DFT (LDA) predicts that TaNbRu3 [Cmcm] has a heat of formation of -0.15 eV atom⁻¹.

r2SCAN+rVV10 gives SrPb4 [I4/mmm] a V/N of 34.8 Å3/atom.